DFT results

Q: What does PBEsol+U give for Cu3Au-type Ir3V?
A: The density of states N(E) averaged over approximately E_F ± 0.4 eV is 0.575 states/eV per atom.

Q: What does r2SCAN+D4 give for a sheet of ordered BiBr0.5I2.5 in Cm (1L) (remark: doubtful)?
A: The ionization potential (IP) is 6.84 eV.